non-crystalline InGaZnO₄, O atom (bonded to 1 In and 2 Ga; 3.68 Å from the defect) at interstitial H (charge +1; as a hydroxyl; nearest metals Ga at 2.6 Å, In at 2.6 Å, Zn at 2.6 Å, Zn at 2.9 Å and Ga at 3.2 Å)
functional: r2SCAN meta-GGA
remark: such values missed their lab check; a learned potential made the glass; includes a lasting rearrangement of the glass
¹⁷O NMR quadrupolar coupling parameter C_Q: 5.30 MHz
quadrupolar asymmetry parameter ηQ: 0.43